Simulation summary

Crystal, Symmetry, Theory, Lowest Γ-point phonon frequency excluding acoustic modes (imaginary reported as negative) [cm-1]
orthorhombic ZrTa2C, "Cmmm, no. 65", HSE06 hybrid DFT, 117.8
cubic ScWV4, "F-43m, no. 216", HSE06 hybrid DFT, -127.3
monoclinic Ti2Zr4B3C, "C2, no. 5", DFT (PBEsol), 153.2
tetragonal CaAuZn2Pb, "I4mm, no. 107", MACE-MPA-0 (machine-learned potential), 37.42